Simulation summary

crystal  space group  case  theory  result  lab value
B2 AuZn  #221  under 5 GPa pressure  PBE  calculated bandgap energy 0.00 eV  AuZn (CsCl type, Pm-3m) at ambient pressure: band gap = 0 eV (a metal, no gap)
ordered Sc0.5Ga0.25Al0.25N  #139  -  PBEsol  hole eff. mass (directional harmonic avg.) 0.377 m_e; relative energy E_rel (reference: P4/mmm ordering) -38.94 meV/atom  -